{"compound": "m-ZrO₂", "system": "substitutional Ge on the Zr site, charge -1, spin 1/2, about C1 symmetry, nucleus: Zr with 7 O at 2.04 to 2.28 Å, 3.65 Å from the atom with the most spin", "method": "PBEsol on HSE06 geometries", "remark": "this charge is never the stable one; the isotropic part lacks core polarization", "axial ⁹¹Zr hyperfine coupling b (A∥ = a + 2b) [MHz]": -1.55}
{"compound": "HfZrO4", "space_group": "Pc", "system": "interstitial N, polar orthorhombic phase, Hf and Zr in alternate (001) planes, charge 0, spin 1/2, about C1 symmetry, nucleus: Zr with 7 O at 2.03 to 2.27 Å, 4.58 Å from the atom with the most spin", "method": "PBEsol on HSE06 geometries", "remark": "the isotropic part lacks core polarization", "axial ⁹¹Zr hyperfine coupling b (A∥ = a + 2b) [MHz]": -0.84}